{"formula": "CaTcO3", "sg": "Pnma", "case": "bands: r2scan, kelvin: 1100", "xc": "r²SCAN+DMFT on the frontier bands at 1100 K, paramagnetic", "calculated electronic gap of the paramagnetic phase from dynamical mean-field theory applied to the frontier bands [eV]": 1.5, "screened local moment along a single axis in paramagnetic frontier-band DMFT [μ_B]": 2.9}